1. MgHgPbGeAs4 in C2: GAM enthalpy of mixing ΔH_mix from the I-4 end members MgHgPb2As4 and MgHgGe2As4 6.451 meV/atom